Calculated properties

Compound & Case & Functional & Remark & TS Rh···O distance (bond cleavage) [Å] & Transition-state imaginary-mode wavenumber with immobile slab atoms, sign dropped [cm-1] & Q$_{ads}$^TS (Bader, net) [e] & Zero-point energy contribution to the forward activation barrier [eV] \\
\hline
acac ligand detachment from Rh(acac)3* to give Rh(acac)2* + acac* on Rh(211) with O preadsorbed at 5.6 × 10¹⁴ atoms/cm² & 1.78 nm² cell, acac: acetylacetonate & rev-vdW-DF2 & DFT didn't follow the whole path & 2.76 & 67 & 0.13 & -0.08 \\